First-principles data

formula	space group	case	method	remark	result
D022 Al₃Ta	I4/mmm	tetragonal D0_22-ordered, space group I4/mmm (No. 139)	LAK	not checked against measurements	combined area of the spin-up and spin-down Fermi surfaces 5.66 Å⁻²; ⟨v_F⟩ 4.60 ×10⁵ m/s; electronic density of states at the Fermi energy, N(E_F) 0.193 states/(eV atom)
dangling bond of N3≡Ga• type near the GaN(1-100)/SiO₂ interface	-	in the GaN, 0.7 Å away from interface 2	DFT-r2SCAN	one site in one model; one charge is only metastable; the same calculation in HSE06 failed its lab check on Si and SiC	E(0/-1) − E_V, with E_V of GaN 3.16 eV
silanol-terminated SiO₂ (α-cristobalite, (101) face) with 4.9 single ≡Si–OH sites per nm²	-	C atom (in C4H12NSi; bonded to 3 H and C; one of 3 alike) of the adsorbed product of the step O-H* + SiH2(NHtBu)2 → O-SiH2(NHtBu)* + tBuNH2, θ = 0.61 nm⁻²	r²SCAN+rVV10	the product may have lower forms	carbon–hydrogen bond length 1.09 Å; bonded C–C distance 1.53 Å; height above the topmost non-hydrogen atom of the adsorbate-free surface 3.5 Å
the gas-phase dissociative electron attachment e⁻ + SiH3(CH2Ph) → SiH3 + CH2Ph⁻	-	-	PBE0-D3(BJ)//ωB97X-D3(BJ)	not checked against measurements	thermochemical reaction threshold ΔE(0 K) 2.23 eV
HfZrO4	Pc	vacancy of O next to interstitial H, polar orthorhombic phase, Hf and Zr in alternate (001) planes, charge -3, at a 3-fold site of O, C1 symmetry, local vibrational mode: the 3rd highest of 3	DFT-r2SCAN	may lie within the host's longitudinal optical band	vibrational frequency in the harmonic approximation 792 cm^-1; harmonic vibrational frequency (96-site supercell, single k-point) 796 cm^-1
the reaction cyclo[CH(SiCl3)CHCHCHCH]* → cyclo[CH(SiCl2)CHCHCHCH]* + Cl* on Si-terminated Mo3Si(110)	-	-	harmonic transition-state theory on RPBE//rev-vdW-DF2	DFT didn't follow the whole path	common logarithm of the rate constant of the back reaction in s⁻¹ per site, at 300 °C and unit coverages 0.9; log10 of the reactive sticking coefficient at 300 °C -14.6
reaction TiCpNCl* → TiCpN* + Cl* on N/Ti-terminated TiN(100)	-	-	rev-vdW-DF2	-	TS Ti···Cl distance (bond cleavage) 3.58 Å; magnitude of the imaginary vibrational wavenumber at the saddle point, slab kept rigid 73 cm^-1; net Bader charge of the adsorbate at the transition state -0.82 e; E_ZPE(TS) − E_ZPE(IS) -0.03 eV
Ag_Ni in NiSi(111) (Ni/Si-terminated, site depth 0.5 Å)	-	indices refer to a cell with b < a < c	RPBE on rescaled rev-vdW-DF2 geometries	the same calculation in rev-vdW-DF2 missed its lab check on pure metals	formation energy of substitutional Ag on the Ni site, referenced to solid Ag and ferromagnetic solid Ni 0.97 eV; energy change on moving the impurity to this site from an equivalent site 4.0 Å below the surface -1.37 eV
gas-phase dissociative electron attachment e⁻ + Co(CO)(NO)(OH2) → Co(NO)(OH2)⁻ (as loosely held pieces) + CO	-	-	B2GP-PLYP-D3(BJ)//ωB97X-D3(BJ)	not checked against measurements	thermochemical reaction threshold ΔE(0 K) 0.99 eV
abstraction MoF₆(g) + H(g) → MoF₅(g) + HF(g)	-	-	ωB97M-V//ωB97X-D3(BJ)	-	Eckart κ(T) for the highest transition state at T = 100 °C 5.3; Eckart κ(T) for the highest transition state at T = 200 °C 2.7; Eckart κ(T) for the highest transition state at T = 300 °C 1.9; Eckart κ(T) for the highest transition state at T = 400 °C 1.6
I adsorbed on clean Ir(111), coverage 7.9 nm⁻²	-	reaction I(g) → I(surface), periodic surface cell, 0.76 nm² in area	RPBE//r²SCAN+rVV10	r2SCAN+rVV10 missed its lab check	average reaction energy from zero to this coverage -1.57 eV
gaseous PbS2	-	name: lead disulfide	binary-encounter-Bethe (BEB) theory on Hartree-Fock orbitals with an ωB97M-V threshold	not checked against measurements; too low, as an outer core shell is left out	total EI cross section (10 eV) 0.177 Å²; total EI cross section (12 eV) 1.27 Å²; total EI cross section (15 eV) 3.58 Å²; total EI cross section (20 eV) 6.53 Å²; total EI cross section (30 eV) 9.78 Å²; total EI cross section (50 eV) 11.6 Å²
H/Si(111)	-	reaction SnCl4(g) + H* → SnCl3* + HCl(g) (exchange with a surface group; the two bonds swap partners) at a surface Si atom, simulation box cross-sectional area: 1.15 nm2	HSE06-D3(BJ)//r²SCAN+rVV10	not checked against measurements	ΔE_ads of the pre-reaction complex (negative when bound) -0.49 eV
C	Fd-3m	interstitial C next to interstitial H, charge 0, spin 1/2, about Cs symmetry, nucleus: C with 4 C at 1.42 to 1.61 Å, 1.42 Å from the atom with the most spin	DFT-HSE06	-	carbon-13 contact hyperfine coupling -26.3 MHz; anisotropic ¹³C HFC A_aniso (A∥ = A_iso + 2A_aniso) -1.45 MHz; net spin within the atom's Voronoi cell -0.003 electrons; s-orbital spin population in the atom's PAW sphere -0.004 electrons; PAW-sphere p spin population of the atom -0.018 electrons
initially clean bixbyite Y₂O₃(111) after adsorption of 6.2 HCl/nm²	-	periodic surface cell, 1.94 nm² in area	r²SCAN+rVV10	a rebuilt layer, which a real surface needn't reach; from a provisional projection	average O-Y back-bond ICOHP before surface modification (bonds that stay intact, surface O that receives 1 added H) -4.45 eV; mean ICOHP per intact O–Y back bond in the modified surface, surface O carrying 1 added H -2.86 eV
solid C9H27PSi3 (SMILES C[Si](C)(C)P([Si](C)(C)C)[Si](C)(C)C)	-	molecular crystal in the P21/c structure, primitive cell of 4 formula units	r²SCAN-D4//rev-vdW-DF2	the same calculation in rev-vdW-DF2 missed its lab check on differences between like compounds	magnitude of the static lattice energy (vibrations neglected) 82.0 kJ/mol; heat of sublimation at 298 K 78.5 kJ/mol; van der Waals (D4) contribution to the static-lattice sublimation energy 60.2 kJ/mol